Simulation summary

formula, symmetry, functional, result
delafossite LaCuO₂, -, B3LYP, calculated width of the largest electronic gap close to E_F 4.471 eV; calculated energy gap between occupied and unoccupied states 4.471 eV
B4 Co2 Fe1 Ni1, "Pm, no. 6", AM05, DOS near E_F (about ±0.4 eV) 0.400 states/eV per atom